| Compound | Space group | Theory | Cell volume per atom [A^3/atom] |
|---|---|---|---|
| SnBi2Se2Te2 | R3m | r²SCAN+rVV10 | 31.4 |
| Li2GaBS4 | I-4 | r2SCAN | 17.4 |